## amorphous-phase InGaZnO4, O atom (neighbours Zn at 1.98 Å (which has 4 O), In at 2.11 Å (6 O), In at 2.14 Å (3 O), Zn at 2.22 Å (4 O); 3.5 Å from the defect) at an O vacancy holding one H (charge 0; as H on metal; the missing O was bonded to 1 In and 3 Zn; nearest metals In at 1.6 Å, Zn at 2.2 Å, Zn at 2.3 Å, Zn at 3.0 Å and In at 3.2 Å)
LAK on r2SCAN geometries results
remark: not checked against measurements; a learned potential made the glass; it may ionize in a larger cell; this form is never the stable one in HSE06
isotropic ¹⁷O hyperfine coupling: -66.0 MHz
principal ¹⁷O hyperfine value (smallest in size): -59.0 MHz
principal ¹⁷O hyperfine value (middle in size): -59.0 MHz
principal ¹⁷O hyperfine value (largest in size): -80.0 MHz

## non-crystalline Ga-Zn oxide of metal composition Ga:Zn = 1:2, O atom (neighbours Ga at 1.87 Å (which has 4 O), Zn at 1.91 Å (3 O), Zn at 1.96 Å (4 O); 2.8 Å from the defect) at an O vacancy (charge +1; the missing O was bonded to 4 Zn; nearest metals Zn at 1.8 Å, Zn at 2.0 Å, Zn at 2.1 Å, Ga at 2.9 Å and Zn at 3.0 Å)
HSE06 on r2SCAN geometries results
remark: not checked against measurements; a learned potential made the glass; this form is never the stable one in HSE06
isotropic ¹⁷O hyperfine coupling: -35.8 MHz
principal ¹⁷O hyperfine value (smallest in size): -26.8 MHz
principal ¹⁷O hyperfine value (middle in size): -27.3 MHz
principal ¹⁷O hyperfine value (largest in size): -53.3 MHz

## non-crystalline Ga-Zn oxide of metal composition Ga:Zn = 2:1, O atom (neighbours Ga at 1.82 Å (which has 3 O), Zn at 1.89 Å (4 O), Ga at 1.95 Å (5 O); 3.1 Å from the defect) at an O vacancy holding one H (charge 0; as H on metal; the missing O was bonded to 3 Ga; nearest metals Ga at 1.7 Å, Ga at 1.7 Å, Ga at 2.0 Å, Ga at 3.3 Å and Zn at 3.4 Å)
LAK on r2SCAN geometries results
remark: not checked against measurements; a learned potential made the glass; this form is never the stable one in HSE06
isotropic ¹⁷O hyperfine coupling: -65.1 MHz
principal ¹⁷O hyperfine value (smallest in size): -49.8 MHz
principal ¹⁷O hyperfine value (middle in size): -50.3 MHz
principal ¹⁷O hyperfine value (largest in size): -95.3 MHz

## amorphous In-Ga-Zn-O (In:Ga:Zn = 1:1:2), O atom (neighbours Ga at 1.85 Å (which has 4 O), Zn at 1.89 Å (4 O), In at 2.10 Å (4 O); 3.13 Å from the defect) at an O vacancy (charge +1; the missing O was bonded to 1 In, 1 Ga and 1 Zn; nearest metals Ga at 1.6 Å, In at 2.0 Å, Zn at 2.4 Å, Zn at 3.2 Å and Zn at 3.3 Å)
r2SCAN meta-GGA results
remark: not checked against measurements; a learned potential made the glass; this form is never the stable one in HSE06
isotropic ¹⁷O hyperfine coupling: -41.6 MHz
principal ¹⁷O hyperfine value (smallest in size): -32.3 MHz
principal ¹⁷O hyperfine value (middle in size): -32.6 MHz
principal ¹⁷O hyperfine value (largest in size): -60.0 MHz

## amorphous In-Ga-Zn-O (In:Ga:Zn = 1:3:2), O atom (neighbours Ga at 1.88 Å (which has 4 O), Zn at 2.05 Å (4 O), Zn at 2.10 Å (5 O), Zn at 2.14 Å (5 O); 2.47 Å from the defect) at an O vacancy (charge +1; the missing O was bonded to 3 Ga; nearest metals Ga at 1.7 Å, Ga at 1.7 Å, Zn at 3.1 Å, Ga at 3.3 Å and Zn at 3.3 Å)
HSE06 on r2SCAN geometries results
remark: not checked against measurements; a learned potential made the glass; this form is never the stable one in HSE06
isotropic ¹⁷O hyperfine coupling: -49.2 MHz
principal ¹⁷O hyperfine value (smallest in size): -39.1 MHz
principal ¹⁷O hyperfine value (middle in size): -39.5 MHz
principal ¹⁷O hyperfine value (largest in size): -68.8 MHz

## amorphous In-Ga-Zn-O (In:Ga:Zn = 4:2:3), O atom (neighbours Zn at 2.00 Å (which has 4 O), Zn at 2.01 Å (4 O), Zn at 2.05 Å (4 O), In at 2.06 Å (4 O); 2.7 Å from the defect) at an O vacancy (charge +1; the missing O was bonded to 3 In; nearest metals In at 2.1 Å, In at 2.1 Å, In at 2.5 Å, Zn at 2.9 Å and In at 3.3 Å)
r2SCAN meta-GGA results
remark: not checked against measurements; a learned potential made the glass; it may ionize in a larger cell; this form is never the stable one in HSE06
isotropic ¹⁷O hyperfine coupling: -88.0 MHz
principal ¹⁷O hyperfine value (smallest in size): -74.0 MHz
principal ¹⁷O hyperfine value (middle in size): -74.0 MHz
principal ¹⁷O hyperfine value (largest in size): -115 MHz

## amorphous In-Zn oxide (In:Zn = 1:5), O atom (neighbours Zn at 1.93 Å (which has 4 O), Zn at 2.01 Å (4 O), Zn at 2.10 Å (4 O), In at 2.19 Å (4 O); 3.07 Å from the defect) at an O vacancy (charge +1; the missing O was bonded to 3 In; nearest metals In at 1.9 Å, In at 2.2 Å, In at 2.9 Å, Zn at 3.1 Å and Zn at 3.2 Å)
r2SCAN meta-GGA results
remark: not checked against measurements; a learned potential made the glass; it may ionize in a larger cell; this form is never the stable one in HSE06
isotropic ¹⁷O hyperfine coupling: -86.0 MHz
principal ¹⁷O hyperfine value (smallest in size): -70.0 MHz
principal ¹⁷O hyperfine value (middle in size): -71.0 MHz
principal ¹⁷O hyperfine value (largest in size): -117 MHz

## non-crystalline In-Zn oxide of metal composition In:Zn = 1:1, O atom (neighbours In at 2.05 Å (which has 4 O), Zn at 2.10 Å (4 O), Zn at 2.11 Å (4 O), In at 2.19 Å (5 O); 2.87 Å from the defect) at an O vacancy (charge +1; the missing O was bonded to 4 In; nearest metals In at 2.1 Å, In at 2.3 Å, In at 2.4 Å, In at 2.4 Å and Zn at 3.3 Å)
HSE06 on r2SCAN geometries results
remark: not checked against measurements; a learned potential made the glass; it may ionize in a larger cell; this form is never the stable one in HSE06
isotropic ¹⁷O hyperfine coupling: -38.8 MHz
principal ¹⁷O hyperfine value (smallest in size): -32.3 MHz
principal ¹⁷O hyperfine value (middle in size): -32.6 MHz
principal ¹⁷O hyperfine value (largest in size): -51.6 MHz

## amorphous In-Ga-Zn-O (In:Ga:Zn = 1:1:4), O atom (neighbours Ga at 1.80 Å (which has 4 O), Zn at 1.88 Å (4 O), Zn at 1.96 Å (4 O); 2.3 Å from the defect) at interstitial H (charge 0; as H on metal; nearest metals Zn at 1.8 Å, Zn at 2.1 Å, Ga at 2.4 Å, Zn at 2.4 Å and Zn at 2.9 Å)
r2SCAN meta-GGA results
remark: a learned potential made the glass; this form is never the stable one in HSE06
isotropic ¹⁷O hyperfine coupling: -57.9 MHz
principal ¹⁷O hyperfine value (smallest in size): -38.6 MHz
principal ¹⁷O hyperfine value (middle in size): -39.2 MHz
principal ¹⁷O hyperfine value (largest in size): -95.9 MHz

## amorphous In-Ga-Zn-O (In:Ga:Zn = 1:2:1), O atom (neighbours In at 2.15 Å (which has 5 O), In at 2.17 Å (5 O), In at 2.18 Å (5 O), In at 2.19 Å (6 O); 2.79 Å from the defect) at an O vacancy (charge +1; the missing O was bonded to 2 In, 1 Ga and 1 Zn; nearest metals Zn at 2.1 Å, In at 2.2 Å, In at 2.3 Å, Ga at 2.5 Å and In at 3.3 Å)
HSE06 on r2SCAN geometries results
remark: not checked against measurements; a learned potential made the glass; this form is never the stable one in HSE06
isotropic ¹⁷O hyperfine coupling: -66.3 MHz
principal ¹⁷O hyperfine value (smallest in size): -57.7 MHz
principal ¹⁷O hyperfine value (middle in size): -58.4 MHz
principal ¹⁷O hyperfine value (largest in size): -83.0 MHz

## amorphous In-Ga oxide (In:Ga = 1:1), O atom (neighbours Ga at 1.93 Å (which has 5 O), In at 2.04 Å (5 O), In at 2.05 Å (5 O); 2.11 Å from the defect) at an O vacancy (charge +1; the missing O was bonded to 3 In; nearest metals In at 2.0 Å, In at 2.1 Å, In at 2.5 Å, Ga at 3.4 Å and In at 3.4 Å)
HSE06 on r2SCAN geometries results
remark: not checked against measurements; a learned potential made the glass; this form is never the stable one in HSE06
isotropic ¹⁷O hyperfine coupling: -40.5 MHz
principal ¹⁷O hyperfine value (smallest in size): -32.7 MHz
principal ¹⁷O hyperfine value (middle in size): -32.7 MHz
principal ¹⁷O hyperfine value (largest in size): -56.0 MHz

## non-crystalline In-Ga oxide of metal composition In:Ga = 1:2, O atom (neighbours Ga at 1.84 Å (which has 4 O), Ga at 1.85 Å (4 O), In at 2.20 Å (4 O); 3.03 Å from the defect) at an O vacancy (charge +1; the missing O was bonded to 1 In and 2 Ga; nearest metals Ga at 1.7 Å, In at 2.1 Å, Ga at 2.5 Å, In at 3.1 Å and Ga at 3.6 Å)
HSE06 on r2SCAN geometries results
remark: not checked against measurements; a learned potential made the glass; this form is never the stable one in HSE06
isotropic ¹⁷O hyperfine coupling: -81.0 MHz
principal ¹⁷O hyperfine value (smallest in size): -67.0 MHz
principal ¹⁷O hyperfine value (middle in size): -68.0 MHz
principal ¹⁷O hyperfine value (largest in size): -107 MHz